First-principles data

PBEsol predicts that Mn substituting for Bi in rhombohedral BiFeO3 (space group R3c) (1 in 6) has a ΔE_sub of 0.26 eV.
HSE06 predicts that substitutional copper on the rhodium site in Rh4YGe2 (space group No. 136) (sublattice concentration 1/16) (remark: doubtful: it includes the strain energy of another functional's geometry) has a ΔE_sub of 0.72 eV.
LDA predicts that substitutional arsenic on the sulfur site (site 1 of 2) in HgSnS2 (space group No. 156) (sublattice concentration 1/18) (remark: doubtful: it includes the strain energy of another functional's geometry) has a ΔE_sub of 1.48 eV.
HSE06+D3(BJ) gives substitutional phosphorus on the arsenic site (3-fold site) in As2Te3 (space group No. 2) (sublattice concentration 1/20) (remark: doubtful: it includes the strain energy of another functional's geometry) a ΔE_sub of 0.38 eV.
r2SCAN predicts that Zn substituting for Al in Cu7Al (space group Fm-3m) (1 in 4) has a ΔE_sub of 0.50 eV.
vdW-DF3-opt1 gives Ga substituting for Cd in BeCd3Se4 (space group P-43m) (1 in 12) a ΔE_sub of 0.93 eV.
PET-OMat-S (machine-learned potential) predicts that Mo substituting for Co in Ta2Co (space group I4/mcm) (1 in 8) has a ΔE_sub of 2.07 eV.
r2SCAN gives substitutional tin on the titanium site in LiNbO3-type TiZnO3 (space group No. 161) (sublattice concentration 1/8) a ΔE_sub of 4.59 eV.
HSE06 gives substitutional zinc on the gallium site in GaPd2Mg (space group No. 123) (sublattice concentration 1/8) a ΔE_sub of 0.20 eV.
HSE06 predicts that P substituting for O (next to 3 Al and 1 Mg) in Mg2GaAl3O8 (space group R3m) (1 in 32) (remark: doubtful: it includes the strain energy of another functional's geometry) has a ΔE_sub of 9.24 eV.
r2SCAN+SOC gives substitutional carbon on the nitrogen site (next to 4 Ti and 2 Zr) in Ti3Zr2HfN6 (space group No. 10) (sublattice concentration 1/12) (remark: doubtful: it includes the strain energy of another functional's geometry) a ΔE_sub of 1.36 eV.
TM predicts that substitutional gold on the palladium site in B20 AlPd (sublattice concentration 1/16) (remark: doubtful: it includes the strain energy of another functional's geometry) has a ΔE_sub of 0.71 eV.
PBEsol predicts that substitutional fluorine on the oxygen site (next to 4 Gd) in Ti2Gd2O7 (space group No. 227) (sublattice concentration 1/28) has a ΔE_sub of 1.09 eV.
optB88-vdW gives I substituting for Se (site 3 of 4) in Mo3ReS4Se4 (space group P3m1) (1 in 12) (remark: doubtful: it includes the strain energy of another functional's geometry) a ΔE_sub of 1.48 eV.
GAM predicts that substitutional sulfur on the phosphorus site (site 1 of 2) in In3NPAs (space group No. 8) (sublattice concentration 1/6) (remark: doubtful: it includes the strain energy of another functional's geometry) has a ΔE_sub of -0.44 eV.
AM05 gives substitutional germanium on the aluminum site in AlSb (space group No. 216) (sublattice concentration 1/27) (remark: doubtful: it includes the strain energy of another functional's geometry) a ΔE_sub of 0.91 eV.